Calculated properties

HISS run on a Ge dangling bond (backed by three Ge) near the interface of GeO2 on Ge(001), 1.5 Å into the Ge from interface 2, total charge +1, reaction: Ge-H + H on an anion → bare Ge + H2 (remark: one path at one site in one model; the end is hardly a minimum; the reactants have a lower arrangement; not checked against measurements) finished: reaction energy, ΔE = 0.92 eV
HISS run on O vacancy near the interfaces of HfO2 over SiO2 on Si(001), 0.3 Å into the Si from interface 1, the upper (001) face of Si against SiO2, total charge 0, reaction: Si-Si + HF → Si-F + H-Si (remark: one path at one site in one model; not checked against measurements) finished: reaction energy, ΔE = -0.45 eV
r2SCAN meta-GGA run on a Si dangling bond (backed by three Si) near the interface of SiO2 on Si(001) (model 3), 0.8 Å into the Si from interface 2, total charge 0, reaction: Si• + H2 → Si-H + H (remark: one path at one site in one model; the end was held apart, and is no minimum; the same calculation in HSE06 missed its lab check) finished: reaction energy, ΔE = 1.09 eV
r2SCAN+rVV10 run on a Si dangling bond (backed by three Si) near the interface of HfO2 on Si(001), 0.7 Å into the Si from interface 2, the lower (001) face of Si against HfO2, total charge 0, reaction: Si• + NH3 → Si-NH2 + H (remark: one path at one site in one model; the released atom ends up bonded, not free; not checked against measurements) finished: reaction energy, ΔE = -0.06 eV
RPBE run on Si dangling bond backed by two C and one N near the nitrided SiO2/4H-SiC(11-20) interface, 0.6 Å into the 4H-SiC from interface 1, total charge 0, reaction: Si• + H2O → Si-OH + H (remark: one path at one site in one model; an end point may not be fully relaxed; the path dips below its end; not checked against measurements) finished: reaction energy, ΔE = 0.15 eV
r2SCAN+rVV10 run on Ga dangling bond back-bonded to three N atoms near the interface of Si3N4 on the polar faces of Al0.25Ga0.75N, 0.6 Å into the Al0.25Ga0.75N from interface 1, the metal face, (0001), of Al0.25Ga0.75N against Si3N4, total charge 0, reaction: Ga• + H2 → Ga-H + H (remark: one path at one site in one model; the released atom ends up bonded, not free; an end point may not be fully relaxed; the path dips below its start; not checked against measurements) finished: reaction energy, ΔE = 0.24 eV
r2SCAN meta-GGA run on regular zinc-oxygen bond near the interface of amorphous HfO2 on amorphous InGaZnO4, 0.4 Å into the amorphous HfO2 from interface 1, total charge 0, reaction: Zn-O + H2 → Zn-H + H-O (remark: one path at one site in one model; the reactants have a lower arrangement; the products have a lower arrangement; not checked against measurements) finished: reaction energy, ΔE = 0.39 eV
RPBE run on near-interface oxygen vacancy in a-SiO2/a-InGaZnO4, structural model 2, 1.8 Å into the amorphous SiO2 from interface 1, total charge 0, reaction: Si-Si + H2O → Si-OH + H-Si (remark: one path at one site in one model; the bonds that change differ from those named; may include a change elsewhere in the stack; not checked against measurements) finished: reaction energy, ΔE = -1.40 eV